Calculated properties

| Crystal | Case | Theory | Remark | Stable charge with the Fermi level at the VBM of amorphous Si3N4 [e] | Stable charge with the Fermi level at the CBM of amorphous Si3N4 [e] |
|---|---|---|---|---|---|
| Ga_Si close to the SiO2–Si3N4 interface | 1.1 Å from interface 2 in a-SiO2, coordinated by 1 N and 3 O | HSE06 | one site in one model; shallow levels aren't counted | 0.00 | -1 |